Simulation summary

When monoclinic Cs$_{20}$IrAs$_{3}$S$_{16}$F$_{8}$ (Cm) is calculated with r2SCAN, the density is 3.55 g/cm³, the energy above competing phases is 76 meV/atom and the cohesive energy is 3.33 eV/atom. When tetragonal HfPt$_{5}$Ga (P4/mmm) is calculated with r2SCAN, the volume is 16.2 Å³ per atom. We ran r²SCAN+D4 on monoclinic Lu$_{4}$Hf$_{3}$Se$_{12}$ (C2/m) and found that its density is 7.24 g/cm³ and its energy above competing phases is 49 meV/atom. We ran the study of a defect in HSE06 (on r²SCAN's structures) on a nitrogen monovacancy (VN) in trigonal Al$_{35}$N$_{36}$H$_{3}$ (P3m1) and found that its defect's donor level by HSE06, below the conduction-band bottom is 1.36 eV, its defect's acceptor level by HSE06, above the valence-band top is 3.77 eV and its distance of the anion vacancy's deepest level from a band edge, by HSE06 is 1.36 eV. When GeSi7 (Pbam) is calculated with r²SCAN+rVV10, the bulk modulus is 91 GPa. When phosphorus substituting for sulfur (PS) in trigonal Hf$_{3}$Zr$_{3}$W$_{4}$N$_{6}$S$_{8}$Br$_{4}$F$_{2}$ (P3) is calculated with the study of a defect (r²SCAN+rVV10, against HSE06's band edges), the defect's formation energy in mid-gap, under the growth that favours it is 0.94 eV. We ran RPBE on a (001)-oriented surface of tetragonal Nb$_{4}$CN$_{4}$ (I4/m) (slab: large) and found that its adsorption energy of NH3 by RPBE is -0.56 eV. When TlLaSe2 (R-3m) is calculated with r2SCAN, the density is 6.42 g/cm³, the energy above competing phases is -29 meV/atom and the cohesive energy is 4.43 eV/atom. When a (11$\bar{2}$2)-oriented surface of hexagonal Ni$_{2}$SnSb (P$\bar{6}$m2) is calculated with RPBE, the adsorption energy of CO by RPBE is -1.09 eV. When a (110)-oriented surface of orthorhombic Cs$_{2}$Cu$_{2}$ThS$_{4}$ (Pnnm) is calculated with r2SCAN, the ionization potential is 3.80 eV. When a (20$\bar{3}$)-oriented surface of monoclinic NaY$_{7}$Ag$_{2}$Si$_{6}$As$_{4}$ (Cm) is calculated with r2SCAN, the surface energy is 0.88 J/m². We ran r²SCAN+rVV10 on a (20$\bar{1}$)-oriented surface of monoclinic CuInTeS (Cc) and found that its surface energy is 0.54 J/m². When a (001)-oriented surface of triclinic RbKNa$_{2}$Bi$_{2}$Si$_{2}$O$_{7}$(CO$_{3}$)$_{2}$ (P1) is calculated with HSE06, as a correction to r²SCAN+rVV10, the ionisation energy by HSE06 is 6.59 eV and the electron affinity by HSE06 is 1.34 eV. We ran HSE06, as a correction to r²SCAN+rVV10 on a (100)-oriented surface of tetragonal K$_{2}$MgZnAs$_{2}$ (P$\bar{4}$m2) (remark: about 0.3 eV more on a face of like energy) and found that its ionisation energy by HSE06 is 3.29 eV and its electron affinity by HSE06 is 1.78 eV. We ran RPBE on a (0001)-oriented surface of rhombohedral La$_{2}$Pd$_{6}$Si (R$\bar{3}$m) (remark: on (0001), C next to Pd, O to La and Pd) and found that its energy of CO2's fragments side by side in RPBE is 1.03 eV. We ran the study of doping limits (r²SCAN, against HSE06's band edges) on rock-salt zinc monoxide (Fm$\bar{3}$m) and found that its p-type doping limit above the valence-band top is 0.71 eV and its n-type doping limit below the conduction-band bottom is -0.46 eV. When cubic TiVMnFe (F$\bar{4}$3m) is calculated with r2SCAN, the volume is 13.3 Å³ per atom. When In18Ga17Sn2P35 (Pmm2) (no spin) is calculated with r²SCANh, the volume is 23.1 Å³ per atom. When triclinic LiCu$_{4}$Mg$_{9}$BeAl$_{5}$Te$_{20}$ (P1) is calculated with HSE06, the calculated band gap with spin-orbit coupling is 2.45 eV. When a (001)-oriented surface of orthorhombic Cs$_{2}$Cd$_{3}$S$_{4}$ (Ibam) is calculated with r²SCAN+rVV10 (remark: may be polar), the surface energy is 1.00 J/m². We ran HSE06 on Mg2SnSe4 (P2/m) and found that its calculated least direct gap is 1.08 eV. We ran G0W0 from r²SCAN on monoclinic TiNb$_{2}$MoO$_{10}$ (P2$_{1}$) and found that its calculated band gap by G0W0 is 3.12 eV. When orthorhombic Hg$_{4}$SnSe$_{6}$ (C222) is calculated with r²SCAN+rVV10, the volume is 29.1 Å³ per atom. We ran r²SCANh on monoclinic Ga$_{4}$SnO$_{8}$ (C2/m) and found that its calculated least direct gap is 3.94 eV, its calculated band gap with spin-orbit coupling is 3.91 eV, its density is 5.87 g/cm³ and its energy above competing phases is 10 meV/atom.